Computed values

compound, space group, case, method, remark, result
trigonal Ge3C, P3m1, -0.8% uniaxial strain along [11-20], GFN1-xTB (tight binding), -, "DOS near E_F (about ±0.2 eV) 0.091 states/eV per atom; E(ε) − E(0) 0.370 meV atom⁻¹; uniaxial stress (+ tensile, − compressive) -0.795 GPa"
PbSiCSn, Pmm2, on the lattice of GeSiCSn, GGA-PBEsol, -, DOS near E_F (about ±0.2 eV) 0.258 states/eV per atom
Ni2AgSn, Fm-3m, -3% uniaxial strain along [111], GGA-PBEsol, -, "DOS near E_F (about ±0.2 eV) 0.541 states/eV per atom; mean magnitude of the group velocity on the Fermi surface 6.368 10⁵ m/s; E(ε) − E(0) 9.746 meV atom⁻¹; uniaxial stress (+ tensile, − compressive) -7.713 GPa"
fluorite-type LuH2, Fm-3m, -1% biaxial strain in the (001) plane, rSCAN, -, DOS near E_F (about ±0.2 eV) 0.180 states/eV per atom; mean magnitude of the group velocity on the Fermi surface 7.698 10⁵ m/s
tetragonal ScAgC2, P4/nmm, at 6 GPa, LDA, -, DOS near E_F (about ±0.2 eV) 0.197 states/eV per atom
hexagonal WSnSe4, P-6m2, -, LDA (VWN), -, DOS near E_F (about ±0.2 eV) 0.315 states/eV per atom
orthorhombic FeNi3B2, Fmm2, +1% uniaxial strain along [010], LDA, not the ground state, DOS near E_F (about ±0.2 eV) 0.812 states/eV per atom; spin polarisation of the electronic states near the Fermi level -22.80 %; largest atomic spin magnetic moment 1.418 μ_B
cubic K2WAgBr6, Fm-3m, -, vdW-DF-C09, -, DOS near E_F (about ±0.2 eV) 1.162 states/eV per atom
trigonal Ga2AlNAs2, P3m1, -0.75% biaxial strain in the (0001) plane, TPSS, -, DOS near E_F (about ±0.2 eV) 0.103 states/eV per atom
orthorhombic ZrSi2NbN4, Cmmm, -, LDA, -, DOS near E_F (about ±0.2 eV) 0.391 states/eV per atom
orthorhombic ordered Ta0.4Nb0.6C, Immm, +0.75% uniaxial strain along [100], revPBE, -, "DOS near E_F (about ±0.2 eV) 0.354 states/eV per atom; E(ε) − E(0) 1.025 meV atom⁻¹; uniaxial stress (+ tensile, − compressive) 3.605 GPa"
orthorhombic ordered Hf0.5Ti0.5C, Cmmm, -, optB86b-vdW, -, DOS near E_F (about ±0.2 eV) 0.254 states/eV per atom
A15 Ta3Si, -, -, PW91, -, DOS near E_F (about ±0.2 eV) 1.087 states/eV per atom
hexagonal Be, P63/mmc, +1.6% biaxial strain in the (0001) plane, revPBE, -, DOS near E_F (about ±0.2 eV) 0.066 states/eV per atom; E(ε) − E(0) 4.180 meV atom⁻¹; half-trace of the in-plane stress tensor (compression negative) 4.947 GPa
Cd2Au2O5, P-3m1, -, PBE+D3(BJ), -, DOS near E_F (about ±0.2 eV) 0.566 states/eV per atom
monoclinic Pt3Se2Te4, C2/m, C2/m order with 50% unlike pairs, LDA, -, DOS near E_F (about ±0.2 eV) 0.327 states/eV per atom